DFT results

When Pt4Al5Ge (Cmmm) (on the lattice of Ru4Al5Ge) is calculated with LAK, the N(E) within ~0.2 eV of EF is 0.244 states/eV per atom.

We ran HSE06 on DyCo3B2 (P6/mmm) (remark: doubtful) and found that its N(E) within ~0.2 eV of EF is 0.184 states/eV per atom.

We ran PBEsol on TiHfP (P-62m, hexagonal) (+0.5% strain applied along the [11-20] axis) and found that its N(E) within ~0.2 eV of EF is 0.880 states/eV per atom, its energy difference ΔE with respect to the unstrained lattice is 0.284 meV per atom and its uniaxial stress σ (positive in tension) is 1.187 GPa.

When GaAu3Ca2 (R-3m, rhombohedral) is calculated with r2SCAN, the N(E) within ~0.2 eV of EF is 0.466 states/eV per atom.